Simulation summary

[r2SCAN+rVV10] YbAl₂Cl₈ (space group #142): first-order pressure coefficient of the electronic gap = 50.0 meV/GPa, calculated change in band gap per unit volumetric strain = -0.80 eV, calculated hydrostatic deformation potential of the lowest direct gap (dE/d ln V) = -0.80 eV, K = 15.9 GPa
[DFT-HSE06] RbKV₂Br₈ (space group #148): magnitude of the largest V magnetic moment within atomic spheres = 1.75 μB
[DFT-HSE06] Li₂CePrO₂Se₂ (space group #99) (remark: 4f levels left out): calculated energy band gap = 2.8 eV
[r2SCAN+rVV10] C₆H₈MnN₈O₄ (space group #58): average Bader volume per Mn atom = 10.4 Å3, average Bader volume per C atom = 7.9 Å3, average Bader volume per O atom = 16.5 Å3, average Bader volume per N atom = 14.8 Å3, average Bader volume per H atom = 4.5 Å3
[r2SCAN+rVV10] BaBiAs (space group #12): mean net atomic charge of Ba from Bader analysis = 1.31 e, mean net atomic charge of Bi from Bader analysis = -0.25 e, mean net atomic charge of As from Bader analysis = -1.05 e
[DFT-HSE06] RbKCoBr₄ (space group #11): magnitude of the largest Co magnetic moment within atomic spheres = 2.60 μB
[DFT-r2SCAN] Ti₄N₃S (space group #194): d_NN(Ti–N) = 2.10 Å, d_NN(Ti–S) = 2.47 Å
[DFT-r2SCAN] CaIn₆Sn₅ (space group #71): absorptive part of the interband relative permittivity at 3 eV = 8.1, absorptive part of the interband relative permittivity at 5 eV = 1.8
[DFT-r2SCAN] ScCo₄Zn₈ (space group #139): average Bader volume per Sc atom = 11.7 Å3, average Bader volume per Co atom = 13.2 Å3, average Bader volume per Zn atom = 14.1 Å3
[r2SCAN+U] K₂WCl₂F₄ (space group #12): abs(m_spin) on W (SOC) = 0.88 μB
[DFT-r2SCAN] Pb4InSb3O13 (space group R3m): d_NN(Sb–O) = 1.95 Å, d_NN(In–O) = 2.15 Å, d_NN(Pb–O) = 2.27 Å
[DFT-r2SCAN] In4GaBi (space group P4/mmm): V/N = 26 Å^3/atom